Simulation summary

HSE06 hybrid DFT predicts that a (010) slab of marcasite iron disulfide (10.8 Å thin film) (remark: doubtful) has an ionization potential (IP) of 5.88 eV.
BLYP predicts that a (110) slab of zinc-blende indium antimonide (7.0 Å thin film) has an ionization potential (IP) of 4.36 eV. When it is measured, the ionisation energy is 4.77 eV (single crystal, (110) face, photoelectric threshold).